The Ba_Rb defect in ClIRb (P-1) (site fraction 1/10) was studied in r2SCAN+D3(BJ)-ATM, where its ΔE_sub equals -2.2 eV.

The (110) surface of CaYIr (F-43m) (11.9 Å film) was studied in r²SCAN, where its vacuum work function equals 3.0 eV.

The Bi_Pb defect in NbO6Pb2Ti (P4/mmm) (site fraction 1/8) was studied in OFR2, where its density of electronic states g(E) within roughly 0.4 eV on either side of the Fermi level equals 0.336 states/eV per atom.

Within r²SCAN, Te substituting for S (site 3 of 3) in Cu2HgSiS4 (Pmn21) (1 in 16) is found to have a ΔE_sub of 1.1 eV.

The V_Cu^× defect (site 5 of 6) in Cu3Pt2 (Pm) (supercell size: 30 atoms, chemical potential limit: Cu-rich) was studied in r²SCAN, where its formation enthalpy equals 1.3 eV.

The (110) surface of Mn2CoAl (P4mm) (6.0 Å film) was studied in PBEsol+DMFT, where its largest local d moment surviving at long times in the paramagnet equals 3.671 μB and its largest instantaneous d-electron local moment equals 3.803 μB.

Ir5V(010) surface (Cmmm) (11.4 Å thick film) was studied in PBEsol, where its specific surface energy equals 3.0 J m-2.

The (010) surface of Pt7Cu4 (P-1) (4.6 Å film) was studied in PBEsol, where its density of electronic states g(E) within roughly 0.2 eV on either side of the Fermi level equals 1.237 states/eV per atom.

HfSbTe(100) surface (Immm) (3.8 Å thick film) was studied in TM (remark: doubtful: it includes the strain energy of another functional's geometry), where its specific surface energy equals 1.1 J m-2.

A neutral As vacancy in Pt5GaAs (P4/mmm) (28-atom cell) was studied in r²SCAN, where its mean radial shift ⟨Δr⟩ of the defect's first neighbours (negative if inward) equals -0.090 Å and its largest host-atom relaxation distance equals 0.100 Å.

Sr3InCrO6 (R-3c) was studied in evGW0@r2SCAN (remark: not the ground state), where its calculated max. energy gap near EF equals 2.946 eV and its calculated HOMO-LUMO gap equals 2.946 eV.

Within PET-OMat-S (machine-learned potential), Cu4NiSe8Zn (R3m) is found to have a speed of sound (shear waves, polycrystal) of 1.198 km s⁻¹ and a Debye temperature (elastic) of 150.7 K.